Mo3Ir2Cu3 (R32) by MACE-MPA-0 (machine-learned potential) => c44 81.28 GPa, ν_VRH 0.363, polycrystalline longitudinal sound velocity 5.152 km s⁻¹, v_t (polycrystal) 2.386 km s⁻¹, Debye temperature from elastic constants 329.9 K
Rh2CoAl4 (P4/mmm) by MACE-MPA-0 (machine-learned potential) => c44 83.02 GPa, ν_VRH 0.288, polycrystalline longitudinal sound velocity 6.502 km s⁻¹, v_t (polycrystal) 3.548 km s⁻¹, Debye temperature from elastic constants 484.0 K
PbSnTe2 (P4/mmm) by PBEsol => c44 15.55 GPa, ν_VRH 0.242, polycrystalline longitudinal sound velocity 3.359 km s⁻¹, v_t (polycrystal) 1.959 km s⁻¹, Debye temperature from elastic constants 203.2 K; vs observed: Pb0.50Sn0.50Te (alloy, NaCl structure, Fm-3m): Debye temperature = 181.7 K (from elastic constants, from room-temperature elastic constants)
TaNbRh6 (P4/mmm) by PET-OMAD-S (machine-learned potential) => c44 182.7 GPa, ν_VRH 0.259, polycrystalline longitudinal sound velocity 5.919 km s⁻¹, v_t (polycrystal) 3.377 km s⁻¹, Debye temperature from elastic constants 461.4 K
HfCuIr2Co2Al2 (P-4m2) by MACE-MPA-0 (machine-learned potential) => c44 108.8 GPa, ν_VRH 0.330, polycrystalline longitudinal sound velocity 5.019 km s⁻¹, v_t (polycrystal) 2.529 km s⁻¹, Debye temperature from elastic constants 352.3 K
KIrTe2 (R-3m) by MACE-MPA-0 (machine-learned potential) => c44 14.82 GPa, ν_VRH 0.281, polycrystalline longitudinal sound velocity 3.100 km s⁻¹, v_t (polycrystal) 1.712 km s⁻¹, Debye temperature from elastic constants 185.7 K
GdPtAl4Ge2 (R-3m) by SevenNet-l3i5 (machine-learned potential) => c44 29.69 GPa, ν_VRH 0.370, polycrystalline longitudinal sound velocity 4.470 km s⁻¹, v_t (polycrystal) 2.028 km s⁻¹, Debye temperature from elastic constants 251.1 K
Be4CdSe5 (P3m1) by SevenNet-0 (machine-learned potential) => c44 21.16 GPa, ν_VRH 0.306, polycrystalline longitudinal sound velocity 4.626 km s⁻¹, v_t (polycrystal) 2.446 km s⁻¹, Debye temperature from elastic constants 301.8 K
Sn2GePb (P-6m2) by PET-OMAD-S (machine-learned potential) => c44 14.19 GPa, ν_VRH 0.325, polycrystalline longitudinal sound velocity 3.070 km s⁻¹, v_t (polycrystal) 1.563 km s⁻¹, Debye temperature from elastic constants 162.4 K
CuGe4 (P3_121) by SevenNet-0 (machine-learned potential) => c44 15.72 GPa, ν_VRH 0.409, polycrystalline longitudinal sound velocity 3.680 km s⁻¹, v_t (polycrystal) 1.442 km s⁻¹, Debye temperature from elastic constants 185.3 K
Mg4Mn3S6Se (R3m) by SevenNet-0 (machine-learned potential) => c44 16.42 GPa, ν_VRH 0.336, polycrystalline longitudinal sound velocity 5.317 km s⁻¹, v_t (polycrystal) 2.644 km s⁻¹, Debye temperature from elastic constants 309.5 K
Cu3In2Sn3 (R-3m) by MACE-MPA-0 (machine-learned potential) => c44 22.69 GPa, ν_VRH 0.398, polycrystalline longitudinal sound velocity 3.122 km s⁻¹, v_t (polycrystal) 1.285 km s⁻¹, Debye temperature from elastic constants 155.6 K